{"formula": "otherwise H-passivated C(110) diamond surface", "case": "reaction Br* + H* → HBr(g) (recombinative desorption) at two bonded surface atoms (C-Br and C-H), A = 1.07 nm² per surface cell", "xc": "r2SCAN+rVV10", "remark": "the saddle covers only part of the step; the saddle may be that of another motion; the surface rearranged as it relaxed", "zero-point energy correction to the activation energy [eV]": -0.22}